Task: estimate the DFT-r2SCAN result for CdZn4O5 (Cmc21).
Answer: volume 12.6 Å³ per atom